DFT results

crystal, space group, system, functional, remark, result, expt.
Nb₂HfB₄, No. 71, -, r2SCAN+SOC, -, volume 10.7 Å³ per atom, -
Hg₄Cd₃ZnTe₈, No. 8, -, PET-OMAD-S (machine-learned potential), -, bulk elastic modulus 41 GPa, -
Pd3Ge, Pnma, "(010) surface, 11.6 Å film", hybrid DFT (HSE06), -, theoretical band gap 0.00 eV, -
alpha-PbO2, Pbcn, "Nb substituting for Pb, 25% Nb", DFT-LDA, doubtful, theoretical maximum bandgap in the neighbourhood of the Fermi energy 0.302 eV, "undoped PbO2 (β, P42/mnm): optical gap = 1.7 eV"